SiH(NMe2)3 adsorbed on Si(100)-(2×1), with one H on each dimer atom, adsorbed as the whole molecule, 0.85 per square nanometre | r2SCAN+rVV10 (remark: not checked against measurements) | adsorption energy (negative if bound): -0.56 eV
Mo(NMe2)4 adsorbed on amorphous SiO2 with 2.1 OSiMe3 and 2.1 OH per nm², coverage 0.69 per nm², intact | HSE06-D3//r2SCAN+rVV10 (remark: not checked against measurements; one small patch, and a learned potential made the glass; the surface is metastable, as it has a lower form) | adsorption energy (negative if bound): -0.83 eV
atomic Cl adsorbed on chlorinated monoclinic HfO2(-111), with 2.3 terminal Cl and 6.9 bridging Cl per nm², surface coverage 0.76 /nm² | r2SCAN+rVV10 (remark: not checked against measurements) | adsorption energy (negative if bound): -0.56 eV | adsorption energy (against half a free Cl2 molecule): 0.75 eV
GaCl adsorbed on hydroxylated α-Al2O3(0001), with 15.3 bridging OH per nm², coverage 0.73 per nm², intact | ωB97M-V//r2SCAN+rVV10 (remark: not checked against measurements; partly dissociated, with a bond stretched by over 18%) | adsorption energy (negative if bound): -1.09 eV